{"formula": "orthorhombic ZrSi2", "sg": "Cmcm, no. 63", "case": "V_Zr–C complex, C coordinated by 3 Si and 1 Zr", "xc": "r2SCAN+rVV10 on rescaled r2SCAN geometries", "remark": "not checked against measurements", "binding energy of interstitial C to the vacancy (positive if they attract, without zero-point energy) [eV]": 1.24, "binding energy of interstitial C to the vacancy (positive if they attract, with zero-point energy from r2SCAN) [eV]": 1.25}
{"formula": "cubic CoTi", "sg": "Pm-3m, no. 221", "case": "V_Ti–C complex, C with 2 Co and 4 Ti neighbors, one Co having left its site to become an antisite on the Ti sublattice", "xc": "RPBE on rescaled r2SCAN geometries", "remark": "not checked against measurements; run without spin, though r2SCAN and PBEsol would make the crystal ferromagnetic; the whole cell distorts, so it may depend much on the cell's size; the whole cell distorts around the lone vacancy, so it may depend much on the cell's size; a site further from the vacancy may bind it more; the lone vacancy reconstructs, with one Co atom moved from its own site to a site of Ti", "binding energy of interstitial C to the vacancy (positive if they attract, without zero-point energy) [eV]": 0.07, "binding energy of interstitial C to the vacancy (positive if they attract, with zero-point energy from r2SCAN) [eV]": 0.07}
{"formula": "hexagonal Pd2Si", "sg": "P-62m, no. 189", "case": "V_Pd–C complex, most stable Pd vacancy site, C with 2 Si and 2 Pd neighbors", "xc": "PBEsol on rescaled r2SCAN geometries", "remark": "not checked against measurements", "binding energy of interstitial C to the vacancy (positive if they attract, without zero-point energy) [eV]": 0.16, "binding energy of interstitial C to the vacancy (positive if they attract, with zero-point energy from r2SCAN) [eV]": 0.16}